DFT results

MgPt2Al [P4/mmm] by r²SCAN+SOC -> density of electronic states g(E) within roughly 0.4 eV on either side of the Fermi level 0.267 states/eV per atom
Zr10NiSnSb4 [C2], neutral Ni on the Zr site (Ni_Zr) (6-fold site), 32 atoms per supercell, pure elements as reference by r²SCAN+rVV10 -> defect formation enthalpy ΔH_f 1.5 eV